Calculated properties

nickel monophosphide (NiP) [Cmc2_1] was studied in r2SCAN, where its magnetic moment per atom equals 0.00 μB/atom. Within PBEsol, LiTb3MgNi3 [Cm] (remark: 4f moments left out) is found to have a magnetic moment per atom of 0.00 μB/atom. Within r2SCAN, Pt3Sn [I4/mmm] is found to have a magnetic moment per atom of 0.00 μB/atom. Tb3Ni2Cd3 [Amm2] was studied in r2SCAN (remark: 4f moments left out), where its magnetic moment per atom equals 0.00 μB/atom. distrontium stannate (Sr2SnO4) [Pbam] was studied in r2SCAN, where its magnetic moment per atom equals 0.00 μB/atom. Within r2SCAN+rVV10, dicesium zinc tetraiodide (Cs2ZnI4) [P2_1/m] is found to have a magnetic moment per atom of 0.00 μB/atom. Within r2SCAN, Pb3ZnP5O9N5 [P1] is found to have a magnetic moment per atom of 0.00 μB/atom. Within r2SCAN, BaPtSn3 [I4mm] is found to have a magnetic moment per atom of 0.00 μB/atom. Within r2SCAN+rVV10, Nb3ICl6 [I4/mmm] is found to have a magnetic moment per atom of 0.00 μB/atom. BaNiSn3 [I4mm] was studied in r2SCAN, where its magnetic moment per atom equals 0.00 μB/atom. LiTiBi [P4/nmm] was studied in r2SCAN+rVV10, where its magnetic moment per atom equals 0.00 μB/atom. Within PBEsol, Pb3ZnGe5O14 [P321] is found to have a magnetic moment per atom of 0.00 μB/atom. Within r2SCAN, Rh2Si [Pnma] is found to have a magnetic moment per atom of 0.00 μB/atom. arsenic(V) fluoride (AsF5) [P6_3/mmc] was studied in optB86b-vdW, where its magnetic moment per atom equals 0.00 μB/atom. Within r2SCAN, KZnP [P6_3/mmc] is found to have a magnetic moment per atom of 0.00 μB/atom. IrGa [P2_13] was studied in r2SCAN, where its magnetic moment per atom equals 0.00 μB/atom. Within r2SCAN, Er2NiSn6 [Cmmm] (remark: 4f moments left out) is found to have a magnetic moment per atom of 0.00 μB/atom. Ac2PtAg [Pmc21] was studied in r2SCAN, where its magnetic moment per atom equals 0.00 μB/atom. Within r2SCAN+rVV10, Cs7BiTe [Amm2] is found to have a magnetic moment per atom of 0.00 μB/atom. SrLaIr [F-43m] was studied in PBE, where its magnetic moment per atom equals 0.00 μB/atom. Mg2SiS4 [Fd-3m] was studied in r2SCAN+rVV10, where its magnetic moment per atom equals 0.00 μB/atom. Within PBE, LaCu2 [P6/mmm] is found to have a magnetic moment per atom of 0.00 μB/atom. Within r2SCAN+rVV10, Au2InGa2Sn [P-4m2] is found to have a magnetic moment per atom of 0.00 μB/atom. BiWO4Cl [P4/nmm] was studied in HSE06+D3, where its magnetic moment per atom equals 0.00 μB/atom.